First-principles data

According to r2SCAN, a molybdenum–phosphorus defect pair (Mo_W–P_Se) in 2H-tungsten diselenide [P6₃/mmc] (2H polytype, experimental lattice constants, charge state -1) (remark: such values missed their lab check, which had only other elements) has an initial-state chemical shift of the tungsten 4f binding energy for one atom 4.2 Å from the centre of the defect, referenced to the perfect lattice of -0.32 eV. According to harmonic transition-state theory on RPBE//rev-vdW-DF2, the reaction Ir(Me-amd)(CO)2* → Ir(CO)2* + Me-amd* on Ir(111) precovered with 15.5 Zn per nm² (1.61 nm² cell, Me-amd: N,N'-dimethylacetamidinate) (remark: DFT didn't follow the whole path; may be too fast, as any rise to the separated fragments isn't counted; the reactant is unbound in this method, so this means little) has a log10 of the forward rate constant in s⁻¹ at 200 °C of 8.4, a log10 of the forward rate constant in s⁻¹ at 300 °C of 9.2 and a log10 of the forward rate constant in s⁻¹ at 400 °C of 9.7. According to HSE06-D3(BJ)//r2SCAN+rVV10, the etch step (*O)SiCl3 + HCl(g) → *OH + SiCl4(g) (HCl breaking the last Si-O back bond; once the site has reacted with 1 HCl) on low-quartz SiO₂ (0001) surface covered with geminal silanols at 9.7 OH groups per nm² (periodic slab with a lateral area of 1.44 nm²) has a vacuum-referenced energy of the slab's lowest unoccupied state after reaction and desorption of any volatile product of -1.64 eV. At the HSE06 on r2SCAN geometries level, a Zn atom (neighbours O at 1.87 and 1.90 Å; nearest metal Zn at 2.64 Å; 2.28 Å from the defect) with the most spin in its sphere at an O vacancy holding one H (charge 0; as H on metal; the missing O was bonded to 1 In and 3 Zn; nearest metals Zn at 2.0 Å, Zn at 2.3 Å, Zn at 2.3 Å, In at 2.4 Å and Zn at 2.7 Å) in a-InZnO (In:Zn = 1:2) (remark: not checked against measurements; a learned potential made the glass; it may ionize in a larger cell; the isotropic part lacks core polarization; this form is never the stable one in HSE06) shows a ⁶⁷Zn isotropic hf coupling of 321 MHz, a smallest-magnitude principal value of the ⁶⁷Zn hyperfine tensor of 308 MHz, a principal ⁶⁷Zn HFCC (middle in magnitude) of 315 MHz and a principal ⁶⁷Zn hyperfine coupling constant of largest magnitude of 341 MHz. At the HSE06 level, N on B's site in BN [F-43m] (net spin 0 μB at charge 0 and 1 μB at charge -1) shows an offset ΔQ of the potential energy curve minima for charge states 0 and -1 of 1.88 amu^½ Å and a maximum displacement of any atom between the q = 0 and q = -1 geometries of 0.32 Å. According to transition-state theory on r2SCAN+rVV10, the reaction Si-O + NH3 → Si-NH2 + H-O of one molecule with one Si-O bond in HfSiO₄ in non-crystalline form (single 1.6 Å bond picked for low TS energy, attacked Si 4-fold coordinated by O, leaving O 2-fold coordinated by Si, bond angle at that O 130°) (remark: not checked against measurements; a learned potential made the glass; other bonds change too; may be several orders of magnitude too high; the search is unsure in glasses with a metal; includes the molecule's move from another atom, where it may react more easily; the attacked bond doesn't fully break; no tunnelling or back reaction) has a log10 of the rate constant in s⁻¹ from the pre-reaction complex at 25 °C of -10.4. At the ωB97M-V/SMD//B3LYP-D4 level, the aqueous-phase H₂O₂ oxidation of the SiH₂(SiH₃)-SiH₃ cluster model of Si at its Si-Si bond (stepwise oxidative pathway, 1 M etchant, 2 added explicit waters) (remark: this method missed its lab check) shows a ΔG(separated reactants → reactant complex) at 25 °C of 24.8 kJ mol⁻¹, a Gibbs free energy of the first transition state (Si-O bond formation) relative to the separated reactants at 25 °C of 118.5 kJ mol⁻¹, a G(intermediate) − G(separated reactants) with the bond still intact at 25 °C of 111.6 kJ mol⁻¹, a Gibbs free energy change from the free reactants to the second transition state (Si–O bond forms as the Si–Si and O–O bonds break) at 25 °C of 117.0 kJ mol⁻¹ and a G_rel of the product complex (25 °C, reference: infinitely separated reactants) of -466.6 kJ mol⁻¹. At the HSE06 level, a scandium–hydrogen defect pair (Sc_Hf–Hᵢ) in polar orthorhombic hafnia [Pca2₁] (charge -1, spin 1/2, about C1 symmetry, nucleus: Hf with 7 O at 2.05 to 2.30 Å and 1 H at 2.32 Å, 2.32 Å from the atom with the most spin) (remark: hardly checked against measurements for such a metal; this charge is never the stable one; the electron may be partly the host's own; the orbital term is left out, and may be large; the isotropic part lacks core polarization) shows a hafnium-177 hyperfine interaction tensor eigenvalue closest to zero of -3.99 MHz, a ¹⁷⁷Hf principal hyperfine coupling constant (middle by magnitude) of -12.2 MHz and a ¹⁷⁷Hf A-tensor eigenvalue of largest magnitude of -13.7 MHz.